DFT results

Calculations on C_N at the (11-21) twin boundary of WC-type TaN (one solute atom per 0.66 nm²) with r2SCAN (remark: not checked against measurements) yield an impurity segregation energy at the most favourable site with respect to a substitutional lattice site in bulk TaN (negative = exothermic) of -0.08 eV.